DFT results

Task: estimate the PBEsol+U result for DyAuPb (No. 216).
Answer: electronic density of states near the Fermi level (within about 0.2 eV) 2.645 states/eV per atom, Fermi-surface average of vF 0.476 10⁵ m/s, spin polarization near the Fermi level -94.18 % and highest spin moment of any atom 4.779 Bohr magnetons

Task: estimate the DFT-PBEsol result for Au3Cu2 (P-3m1) (+3.6% uniaxial strain along [11-20], other dimensions held).
Answer: electronic density of states near the Fermi level (within about 0.2 eV) 0.335 states/eV per atom and uniaxial stress (tension positive) 6.037 GPa

Task: estimate the HISS result for Fe7Ni2 (No. 164) ((0001) biaxial strain, ε = +1.2%) (remark: doubtful: the cells may be in different spin or electronic states, so their differences needn't come from the stated change).
Answer: electronic density of states near the Fermi level (within about 0.2 eV) 0.255 states/eV per atom, spin polarization near the Fermi level -20.74 % and highest spin moment of any atom 3.231 Bohr magnetons

Q: What does HISS give for Sr4Hg3Ga (No. 25)?
A: The electronic density of states near the Fermi level (within about 0.2 eV) is 0.640 states/eV per atom.